We ran r²SCAN on N substituting for P (NP) in AlInP2 (P-4m2) and found that its d_NN(N–Al) at q = -2 is 1.84 Å and its N off-site displacement, q = -2 is 0.53 Å.